Computed values

Ca2GdO3 in C2/m by DFT (PBEsol) -> lattice constant a 5.837 Å, lattice constant b 3.367 Å, lattice constant c 8.365 Å
Ruddlesden-Popper barium orthostannate, Pb at the Sn position (Pb_Sn), 1 in 5 by HSE06 hybrid DFT -> lattice constant a 4.186 Å, lattice constant c 13.24 Å, mean distance from the doped site to its 6 nearest neighbours 2.147 Å, change in volume per atom 1.485 %
LaIrZn₁₁ in #2, neutral O interstitial (Oᵢ), 26-atom cell by DFT (PBEsol) -> density of states within about 0.4 eV of the Fermi level 0.354 states/eV per atom
In3B2PAs4 in Imm2 by MS1 -> density of states within about 0.2 eV of the Fermi level 0.020 states/eV per atom